r²SCANh predicts that MnNi7O8 in Fm-3m has a crystallographic density Dx of 6.69 g/cc and an energy relative to competing phases of 7 meV atom⁻¹.